With rVV10, we obtain for C20H10Br8O4 (P-1) a lowest optical phonon frequency at Γ (imaginary shown as negative) of 17.15 cm-1. Calculations on Pt2ZnSi2 (platinum zinc silicide) (C2/m) with PBEsol yield a lowest optical phonon frequency at Γ (imaginary shown as negative) of 59.87 cm-1. Calculations on Pt2Co4Pd (R3m) with EAM (force field) yield a lowest optical phonon frequency at Γ (imaginary shown as negative) of 44.20 cm-1. Calculations on a sheet of ZnCl2 (zinc chloride) (under an in-plane biaxial strain of +1.5%) with r2SCAN yield a lowest optical phonon frequency at Γ (imaginary shown as negative) of 116.6 cm-1. With r2SCAN, we obtain for Ga4AlAs5 (gallium aluminum arsenide) (I-4) a lowest optical phonon frequency at Γ (imaginary shown as negative) of 95.71 cm-1. Calculations on AsSiTe2Ti2 (P-4m2) with rVV10 yield a lowest optical phonon frequency at Γ (imaginary shown as negative) of 65.24 cm-1. With r2SCAN, we obtain for O3SbSr (C2/m) a lowest optical phonon frequency at Γ (imaginary shown as negative) of 73.32 cm-1. Calculations on NiNa2CuO4 (P2/m) with PET-OMat-S (machine-learned potential) yield a lowest optical phonon frequency at Γ (imaginary shown as negative) of 136.0 cm-1. Calculations on C46H44N6S2 (P-1) with r2SCAN+D3(BJ) yield a lowest optical phonon frequency at Γ (imaginary shown as negative) of 35.77 cm-1. With SevenNet-l3i5 (machine-learned potential), we obtain for FeRu2Rh (I-4m2) (remark: not the ground state) a lowest optical phonon frequency at Γ (imaginary shown as negative) of -76.59 cm-1. Calculations on BiFTe (P3m1) with rev-vdW-DF2 yield a lowest optical phonon frequency at Γ (imaginary shown as negative) of 82.71 cm-1, an onset energy of strong light absorption (abs. coeff. 10/μm) of 1.866 eV, a R(589 nm) of 44.61 %, a n at 589 nm of 4.684, an extinction coefficient at 589 nm of 1.232 and a n at 193 nm of 1.043. With PET-OMat-S (machine-learned potential), we obtain for the Sr-Ru-Ga compound SrRu2Ga5 (Immm) a lowest optical phonon frequency at Γ (imaginary shown as negative) of 33.39 cm-1.